Compound; System; Method; Remark; Mixing enthalpy ΔH_mix with respect to CrBr3 and CrCl3 in the same 2D structure [meV atom⁻¹]
Cr2BrCl5; 2D sheet; GGA-PBE; doubtful: it includes the strain energy of another functional's geometry; 2.262
CrBr2Cl; 2D sheet; GGA-PBE; doubtful: it includes the strain energy of another functional's geometry; 3.107
Cr2Br3Cl3; 2D sheet; revPBE; doubtful: it includes the strain energy of another functional's geometry; 3.518